Simulation summary

## tantalum pentoxide (space group Pmmn), Cr on the Ta site, 12.5% Cr-doped
hybrid DFT (HSE06) results
remark: doubtful: differences from other cells or methods may come from unequal k-meshes, smearings or other settings
largest local magnetic moment (spin contribution): 1.002 μ_B

## Ba2AuCuAs2 (space group P-6m2), (11-20) slab, 4.4 Å slab
DFT (r2SCAN) results
calculated min. direct gap: 1.062 eV

## TiNbNi2Zn2 (space group P-3m1)
PET-OMat-S (machine-learned potential) results
bulk modulus: 149 GPa

## ordered Mg0.375Cd0.375Zn0.25S (space group P-4), neutral Zn vacancy (site 1 of 2), 32-atom simulation cell
DD-r2SCANH results
net spin magnetisation per cell: 1.998 μ_B
largest local magnetic moment (spin contribution): 0.312 μ_B

## PdZn8 (space group I4/mmm), Li on the Zn site (next to 2 Pd and 10 Zn), substituted fraction x = 1/24
DFT (r2SCAN) results
length of lattice vector a: 8.153 Å
c-axis length: 3.755 Å
average distance from the dopant site to its 12 nearest neighbors: 2.694 Å
ΔV/V (per-atom volumes): -0.195 %

## AgPbAsS3 (space group P21/c)
MACE-MPA-0 (machine-learned potential) results
ΔEf: -0.27 eV atom⁻¹

## CaAu2SiS4 (space group I222)
DFT (PBEsol) results
harmonic mean of the directional hole effective masses: 0.451 m0
median photon energy of the optical transitions: 5.133 eV

## B2NP (space group Pmc21), (110) surface, 10.0 Å film
SCAN results
remark: doubtful: it includes the strain energy of another functional's geometry
surface energy per unit area: 0.48 J/m²

## Pt2Si3 (space group P63/mmc)
hybrid DFT (HSE06) results
DOS near EF (about ±0.4 eV): 0.211 states/eV per atom

## Ti4CrGa3 (space group I4/mmm), vanadium on the Ti site, substituted fraction x = 1/16
MS-PBEl results
remark: doubtful: it includes the strain energy of another functional's geometry
energy of substitution: 0.71 eV

## Li2AlPt3Pd6 (space group C2/m)
HISS results
DOS near EF (about ±0.4 eV): 0.508 states/eV per atom
excess enthalpy over a mechanical mixture of P4/mmm LiPtPd2 and P4/mmm AlPtPd2: 3.784 meV atom⁻¹

## Hf2ZrCN2 (space group Immm), (001) slab, 9.7 Å slab
r2SCAN+SOC results
DOS near EF (about ±0.2 eV): 0.448 states/eV per atom

## Ta2NbRu2Cu (space group P4mm)
PET-OMat-S (machine-learned potential) results
remark: doubtful: it relaxed to a cell whose proportions differ from the given one's by over 8%
mean atomic volume: 15.7 Å^3/atom

## SrVSi2O7 (space group Cmcm), P on the O site (site 4 of 4), substituted fraction x = 1/28
r2SCAN+rVV10 results
calculated max. energy gap near EF: 0.638 eV
calculated gap between the highest occupied and lowest unoccupied levels: 0.554 eV

## alpha-Sr2VO4, Co on the vanadium site, substituted fraction x = 1/5
DFT (PBEsol) results
DOS near EF (about ±0.4 eV): 0.291 states/eV per atom
DOS spin polarization near EF: 62.42 %
net spin magnetisation per cell: 2.994 μ_B
largest local magnetic moment (spin contribution): 0.574 μ_B

## HfZr2Co (space group Cmc21)
DFT (LDA) results
remark: doubtful: it includes the strain energy of another functional's geometry
ΔEf: -0.24 eV atom⁻¹

## Ti2WGe2 (space group P4/mbm)
rev-vdW-DF2 results
DOS near EF (about ±0.4 eV): 0.456 states/eV per atom

## RbF2 (space group I4/mmm), Ba on the Rb site, substituted fraction x = 1/8
HISS results
DOS near EF (about ±0.4 eV): 0.789 states/eV per atom

## AgNbSeS2 (space group Cmc21)
PET-OMAD-S (machine-learned potential) results
mean atomic volume: 18.5 Å^3/atom

## MgMnF4 (space group C2/c), (001) surface, 7.3 Å film
HISS results
valence band maximum below the vacuum level: 8.66 eV

## LaIrRhSb2 (space group P4/nmm), (100) slab, 9.1 Å slab
DFT (PBEsol) results
surface energy per unit area: 1.01 J/m²

## Li4BaAs2 (space group R-3m), (11-20) surface, 11.1 Å film
hybrid DFT (HSE06) results
calculated band gap: 1.46 eV

## Zr2Pd3NiAl2 (space group P3m1), (11-20) slab, 6.3 Å slab
hybrid DFT (HSE06) results
remark: doubtful: it includes the strain energy of another functional's geometry
surface energy per unit area: 1.92 J/m²

## BaSrSb2O7 (space group Amm2)
MACE-MPA-0 (machine-learned potential) results
shear modulus (VRH average): 44.82 GPa
aggregate Young's modulus Y (VRH): 117.8 GPa
largest normal-mode wavenumber at the simulation cell's Brillouin-zone center: 726.0 cm^-1
ν_VRH: 0.315
polycrystalline P-wave velocity: 5.380 km s⁻¹
transverse wave speed cT in a polycrystalline solid: 2.798 km s⁻¹

## ZrNbSn2S8 (space group Pm), In on the Sn site (site 2 of 2), substituted fraction x = 1/8
mBEEF results
remark: doubtful: it includes the strain energy of another functional's geometry
energy of substitution: -0.30 eV

## La2Sb (space group P4/nmm), (101) slab, 8.2 Å slab
r2SCAN+SOC results
vacuum work function: 2.35 eV

## Ti3Nb2Cr2 (space group C2/m)
DFT (PBEsol) results
calculated band gap: 0.00 eV

## ordered Si0.25Ge0.75O2 (space group P21212)
DFT (PBEsol) results
electron band mass: 0.49 m0

## Nb3Cu (space group P4/nmm)
DFT (r2SCAN) results
length of lattice vector a: 3.282 Å
c-axis length: 12.29 Å

## ordered Sn0.25Si0.25Ge0.5 (space group P1), neutral Ge vacancy (site 3 of 8), pure-element reservoirs, 32-atom supercell
DFT (r2SCAN) results
remark: doubtful
E_form: 2.13 eV

## Ba2WInO6 (space group Fm-3m), Ca on the Ba site, substituted fraction x = 1/8
r2SCAN+D3(BJ)-ATM results
energy of substitution: 0.93 eV

## MnAu7 (space group I4/mmm), neutral Mn vacancy, 32-atom simulation cell
DFT (PBEsol) results
mean radial displacement of the defect's first coordination shell (positive outward): -0.011 Å
displacement d_max of the most displaced host atom: 0.015 Å